Calculated properties

| Compound | Symmetry | Case | Functional | Remark | Result |
|---|---|---|---|---|---|
| HfWVC3(11-20) | P3m1 | slab thickness = 9.4 Å | DFT-PBEsol | doubtful: it includes the strain energy of another functional's geometry | surface energy σ 3.19 J/m² |
| Ba2LaNbO6 | C2/m | substitutional Sr impurity at the La site (SrLa), 1 of 4 replaced | DFT-PBEsol | - | substitution energy 3.52 eV |